Simulation summary

PBEsol ΔSCF on r2SCAN+rVV10 geometries run on clean W(110) surface, C atom (bonded to H, 2 C and Mo, and to W of the surface; C-C 1.45 to 1.53 Å, C-Mo 2.32 Å, C-surface W 2.33 Å) of intact adsorbed Mo(C6H6)2, adsorbate coverage of 0.88 per nm² (remark: not checked against measurements; partly dissociated, with a bond stretched by over 18%) finished: core-level C 1s binding-energy shift (relative to C bonded to H, 2 C and Mo in gaseous Mo(C6H6)2, after adding the adsorbate-free surface's work function) = -0.72 eV
r2SCAN ΔSCF run on ordered Hf0.5Zr0.5O2 [Pc, monoclinic], La on the Hf site next to C on the O site, polar orthorhombic phase, Hf and Zr in alternate (001) planes, charge -1, on the O site with 2 Hf at 2.12 to 2.24 Å and 2 Zr at 2.15 to 2.26 Å, atom: C with 1 O at 1.55 Å, 2 Zr at 2.12 to 2.36 Å, 1 Hf at 2.13 Å and 1 La at 2.47 Å, part of the defect (remark: such values missed their lab check) finished: C 1s core-level shift with respect to C_O in the -2 charge state = 2.59 eV, C 1s initial-state CLS vs. C_O (q = -2) = 2.35 eV, final-state component of the C 1s CLS (vs. C_O with q = -2) = 0.24 eV
HSE06 ΔSCF on r2SCAN+rVV10 geometries run on a-Ta2O5 functionalized with OH at 4.7 groups/nm², C atom (bonded to H and 2 C; one of 3 alike) of intact adsorbed pyridine, adsorbate coverage of 0.79 per nm² (remark: not checked against measurements; one small patch, and a learned potential made the glass; the surface is metastable, as it has a lower form) finished: C 1s core-electron binding-energy shift relative to C bonded to H and 2 C in pyridine vapor, mean over 3 such atoms = -0.79 eV
PBEsol ΔSCF on r2SCAN+rVV10 geometries run on bare amorphous Al2O3, C atom (bonded to 3 H and C) of intact adsorbed EtSH, coverage 0.90 per nm² (remark: not checked against measurements; one small patch, and a learned potential made the glass; at best metastable, as a reacted form is lower) finished: C 1s ΔBE vs. C bonded to 3 H and C in EtSH gas = -0.01 eV
HSE06 ΔSCF on r2SCAN+rVV10 geometries run on dehydrated amorphous SiO2 with strained, exposed Si sites and 1.4 free OH/nm², C atom (bonded to 2 H and 2 C; C-C 1.52 to 1.54 Å) of intact adsorbed (benzene)(1,3-cyclohexadiene)ruthenium, adsorbate coverage of 0.69 per nm² (remark: not checked against measurements; one small patch, and a learned potential made the glass; the surface is metastable, as it has a lower form) finished: core-level C 1s binding-energy shift (relative to C bonded to 2 H and 2 C in gaseous Ru(C6H6)(chd)) = 1.16 eV
RPBE ΔSCF on r2SCAN+rVV10 geometries run on clean Mo(110) surface, C atom (in C2H6N; bonded to 3 H and N; one of 2 alike) of the adsorbed product of the step Ti(NMe2)4 → Ti(NMe2)3* + NMe2*, adsorbate coverage of 0.89 per nm² (remark: not checked against measurements; the product may have lower forms) finished: core-level C 1s binding-energy shift (relative to C bonded to 3 H and N in gaseous Ti(NMe2)4, a mean over 8 such atoms, after adding the adsorbate-free surface's work function) = -0.87 eV
PBEsol ΔSCF on r2SCAN+rVV10 geometries run on bare TiSi2 (001) substrate (C54 phase), C atom (bonded to 3 H and N; C-N 1.47 Å; one of 3 alike) of intact adsorbed W(NtBu)2(NMe2)2, adsorbate coverage of 0.64 per nm² (remark: not checked against measurements; the thin slab distorts; the surface is metastable, as it has a lower form; partly dissociated, with a bond stretched by over 18%; a bond of the surface opens) finished: core-level C 1s binding-energy shift (relative to C bonded to 3 H and N in gaseous W(NtBu)2(NMe2)2, after adding the adsorbate-free surface's work function) = -1.84 eV
HSE06 ΔSCF on r2SCAN+rVV10 geometries run on hydroxylated (-111) surface of monoclinic HfO2 with 2.3 terminal and 2.3 bridging OH groups per nm², C atom (bonded to H and 2 C; one of 5 alike) of intact adsorbed aniline, adsorbate coverage of 0.76 per nm² (remark: not checked against measurements) finished: core-level C 1s binding-energy shift relative to C bonded to H and 2 C in gaseous aniline, a mean over 5 such atoms = -0.04 eV
PBEsol ΔSCF on r2SCAN+rVV10 geometries run on amorphous InGaZnO4 with 6.9 OH per nm², C atom (in C2H7OSn; bonded to 3 H and Sn; one of 2 alike) of the adsorbed product of the step O-SnMe3* + H2O → O-SnMe2(OH)* + CH4 (earlier: SnMe4 binds at O-H and loses Me as CH4), coverage 0.86 per nm² (remark: not checked against measurements; one small patch, and a learned potential made the glass; the surface is metastable, as it has a lower form; the product may have lower forms) finished: core-level C 1s binding-energy shift (relative to C bonded to 3 H and Sn in gaseous SnMe4) = -0.28 eV
RPBE ΔSCF on r2SCAN+rVV10 geometries run on Ru(0001), with a full layer of H in fcc hollows, C atom (in a molecule with no bond to the surface; bonded to 2 H and 2 C; one of 2 alike) of intact adsorbed Ru(EtCp)2, coverage 0.99 per nm² (remark: not checked against measurements) finished: core-level C 1s binding-energy shift (relative to C bonded to 2 H and 2 C in gaseous Ru(EtCp)2, after adding the adsorbate-free surface's work function) = -1.03 eV
PBEsol ΔSCF on r2SCAN+rVV10 geometries run on clean Ta(110) surface, C atom (bonded to 3 H and Si; one of 3 alike) of intact adsorbed SiMe3Cl, adsorbate coverage of 0.81 per nm² (remark: not checked against measurements; at best metastable, as a reacted form is lower; the hole is probably overscreened in this small cell; a charge-transfer final state, so the main line may lie higher) finished: work-function-corrected C 1s BE shift (adsorbate-free surface Φ added) relative to C bonded to 3 H and Si in gas-phase TMSCl = -0.26 eV
r2SCAN ΔSCF on r2SCAN+rVV10 geometries run on hydroxylated monoclinic ZrO2 (-111) facet with 4.5 μ-OH groups per nm², C atom (bonded to O and 2 C, and to O of the surface) of intact adsorbed acetone, adsorbate coverage of 0.75 per nm² (remark: not checked against measurements; a bond of the surface opens) finished: core-level C 1s binding-energy shift (relative to C bonded to O and 2 C in gaseous acetone) = -1.25 eV, initial-state part of the C 1s shift (relative to C bonded to O and 2 C in gaseous acetone) = 0.61 eV, final-state (screening) part of the C 1s shift (relative to C bonded to O and 2 C in gaseous acetone) = -1.86 eV
HSE06 ΔSCF on r2SCAN+rVV10 geometries run on clean (110) surface of In0.5Ga0.5As, C atom (bonded to 3 H and C; one of 2 alike) of intact adsorbed iPrOH, adsorbate coverage of 0.69 per nm² (remark: not checked against measurements; the alloy is an ordered stand-in) finished: core-level C 1s binding-energy shift relative to C bonded to 3 H and C in gaseous iPrOH, a mean over 2 such atoms = -0.48 eV
PBEsol ΔSCF on r2SCAN+rVV10 geometries run on hydroxylated rutile SnO2(110) (OH_t 4.7 nm⁻², OH_br 4.7 nm⁻²), C atom (in C2H6In; bonded to 3 H and In; one of 2 alike) of the adsorbed product of the step O-H* + InMe3 → O-InMe2* + CH4, adsorbate coverage of 0.78 per nm² (remark: not checked against measurements; the product may have lower forms) finished: C 1s BE shift relative to C coordinated to 3 H and one In in trimethylindium (TMI) vapor = -0.66 eV
HSE06 ΔSCF on r2SCAN+rVV10 geometries run on bare (100)-oriented germanium surface with asymmetric dimers in a primitive (2×2) pattern, C atom (bonded to 3 H and C; one of 3 alike) of intact adsorbed GaEt3, adsorbate coverage of 0.78 per nm² (remark: not checked against measurements; at best metastable, as a reacted form is lower) finished: C 1s BE shift from TEGa vapor (reference atom: C bonded to 3 H and C) = -1.46 eV
RPBE ΔSCF on r2SCAN+rVV10 geometries run on bare Ir(111), C atom (bonded to 3 H and Al; C-Al 1.98 Å) of intact adsorbed AlHMe2, coverage 0.98 per nm² (remark: not checked against measurements; at best metastable, as a reacted form is lower) finished: core-level C 1s binding-energy shift (relative to C bonded to 3 H and Al in gaseous AlHMe2, after adding the adsorbate-free surface's work function) = -1.22 eV
r2SCAN ΔSCF on r2SCAN+rVV10 geometries run on clean Co(0001) surface, C atom (bonded to 3 F and C) of intact adsorbed CF3COOH, adsorbate coverage of 1.19 per nm² (remark: not checked against measurements) finished: vacuum-referenced C 1s binding-energy shift (work function of the adsorbate-free surface added) vs. gas-phase CF3COOH (C bonded to 3 F and C) = -2.70 eV, C 1s XPS shift, initial-state part (ref. C bonded to 3 F and 1 C in CF3COOH gas, Φ of adsorbate-free surface added) = -0.16 eV, screening contribution to the C 1s binding energy shift with respect to C bound to 3 F and C in gaseous CF3COOH (adsorbate-free surface work function added) = -2.54 eV
PBEsol ΔSCF on r2SCAN+rVV10 geometries run on ZnO(10-10) (wurtzite), hydroxylated, with 3.0 terminal OH/nm², 3.0 bridging OH/nm² and 3.0 H2O/nm², C atom (in C4H10AlO; bonded to 3 H and C; one of 2 alike) of the adsorbed product of the step O-H* + AlMe2(OiPr) → O-AlMe(OiPr)* + CH4, adsorbate coverage of 0.75 per nm² (remark: not checked against measurements; the product may have lower forms) finished: C 1s core-level shift (CLS) referenced to the C atom with 3 H and one C as neighbors in an isolated AlMe2(OiPr) molecule = -1.06 eV
HSE06 ΔSCF on r2SCAN+rVV10 geometries run on bare β-Si3N4 (0001) surface, C atom (bonded to 3 F and C; one of 2 alike) of intact adsorbed hexafluoroacetylacetone (enol), adsorbate coverage of 0.67 per nm² (remark: not checked against measurements; the surface is metastable, as it has a lower form; at best metastable, as a reacted form is lower) finished: core-level C 1s binding-energy shift relative to C bonded to 3 F and C in gaseous Hhfac, a mean over 2 such atoms = -1.37 eV
r2SCAN ΔSCF on r2SCAN+rVV10 geometries run on bare NiSi(010), in the setting Pnma, whose b is the shortest axis, C atom (bonded to 3 H and Si; one of 3 alike) of intact adsorbed SiMe3(NMe2), coverage 0.89 per nm² (remark: not checked against measurements; the thin slab distorts; the surface is metastable, as it has a lower form) finished: core-level C 1s binding-energy shift (relative to C bonded to 3 H and Si in gaseous SiMe3(NMe2), after adding the adsorbate-free surface's work function) = -0.45 eV
PBEsol ΔSCF on r2SCAN+rVV10 geometries run on bare TiN(100), C atom (bonded to H, 2 C and Ru; one of 5 alike) of intact adsorbed RuCpEt(CO)2, coverage 0.86 per nm² (remark: not checked against measurements; the hole is probably overscreened in this small cell; a charge-transfer final state, so the main line may lie higher) finished: core-level C 1s binding-energy shift (relative to C bonded to H, 2 C and Ru in gaseous RuCpEt(CO)2, after adding the adsorbate-free surface's work function) = -2.38 eV
RPBE ΔSCF on r2SCAN+rVV10 geometries run on bare CoSi2(111), ending in a Si-Co-Si trilayer, C atom (bonded to H and 2 C, and to Co of the surface; one of 2 alike) of intact adsorbed CpH, coverage 0.91 per nm² (remark: not checked against measurements) finished: core-level C 1s binding-energy shift (relative to C bonded to H and 2 C in gaseous CpH, C-C 1.35 to 1.46 Å, after adding the adsorbate-free surface's work function) = -1.18 eV
r2SCAN ΔSCF on r2SCAN+rVV10 geometries run on clean (10-10) surface of AlN, C atom (bonded to H and 2 C, and to Al of the surface; C-C 1.41 to 1.48 Å, C-surface Al 2.31 Å) of adsorbed Pt(MeCp)Me3 (with a ligand detached from its metal), adsorbate coverage of 1.08 per nm² (remark: not checked against measurements; partly dissociated, with a bond stretched by over 18%) finished: core-level C 1s binding-energy shift (relative to C bonded to H, 2 C and Pt in gaseous Pt(MeCp)Me3, 1.42, 1.43 and 2.33 Å from its heavy neighbours) = -0.77 eV, initial-state part of the C 1s shift (relative to C bonded to H, 2 C and Pt in gaseous Pt(MeCp)Me3, 1.42, 1.43 and 2.33 Å from its heavy neighbours) = 0.47 eV, final-state (screening) part of the C 1s shift (relative to C bonded to H, 2 C and Pt in gaseous Pt(MeCp)Me3, 1.42, 1.43 and 2.33 Å from its heavy neighbours) = -1.24 eV
HSE06 ΔSCF run on SiO2 on 4H-SiC(0001) and (000-1), C atom (bonded to 1 F at 1.42 Å and 3 Si at 1.87 to 1.89 Å; bonded to the added F; 0.9 Å into the 4H-SiC from the interface at the C face (000-1) of 4H-SiC) at a C dangling bond (backed by three Si) with added F (charge 0; 0.2 Å into the 4H-SiC from the interface at the C face (000-1) of 4H-SiC) in a stack (remark: atoms' shifts narrowly missed their lab check; one small model of the interface) finished: C 1s binding energy shift with respect to the average in the interior of defect-free 4H-SiC = 2.11 eV